Calculated properties

According to LDA, ordered Zr$_{4}$Al$_{0.5}$In$_{0.5}$ in P4/m (remark: doubtful: it includes the strain energy of another functional's geometry) has an alloy formation enthalpy from the I4/m parent compounds Zr$_{4}$Al and Zr$_{4}$In of -7.100 meV per atom.

According to PBEsol, TaNbRu4Cu2 in I4/mmm has a calculated E$_{g}$ of 0.00 eV.

At the HSE06 level, NbW2MoC4 in Cmm2 shows an average volume per atom of 10.5 Å³ per atom.

At the r2SCAN+rVV10 level, PbSb$_{2}$Te$_{4}$ in R-3m shows a formation energy of -0.23 eV/atom.

At the LDA level, MgLi$_{2}$SiTe$_{4}$ in I-42m (under uniaxial strain of +2% in the [100] direction) shows an average volume per atom of 28.7 Å³ per atom.

At the LAK level, the cesium scandium oxide CsScO$_{2}$ in P4/nmm (at the lattice parameters of RbScO$_{2}$) shows a calculated minimum direct band gap of 4.023 eV.

At the r2SCAN level, Na2ZnCl4 in Cmmm shows an ε$_{s}$ of 7.0.

At the PBEsol+DMFT level, V3RuN in Pm-3m shows a maximum dynamically screened moment of a d shell in the paramagnetic state of 0.219 μB, a maximum instantaneous local moment of a d shell of 1.837 μB and a quasiparticle mass renormalization of 1.329.